DFT results

At the r2SCAN level, triclinic F33Ho8Na9 (space group #1) (remark: 4f levels left out) shows a calculated band gap of 6.75 eV. According to HSE06, GeF2 (space group P212121) has a calculated band gap of 5.21 eV.